Crystal, Space group, Method, GH [GPa], Polycrystalline Young's modulus (Hill) [GPa], Maximum phonon frequency at Γ (simulation cell) [cm-1], ΔH_mix relative to Zr₆AuSn (Pm-3) and Hf₆AuSn (Pm-3) [meV per atom], VRH Poisson's ratio, Longitudinal acoustic velocity (polycrystalline average) [km/s]
Hf₅ZrAuSn, "Pmm2, orthorhombic", PET-OMat-S (machine-learned potential), 65.54, 165.8, 230.7, 1.476, 0.265, 4.009